1. Ag24O32RuSb7 in C2, #5: HSE06 calculated band gap 1.14 eV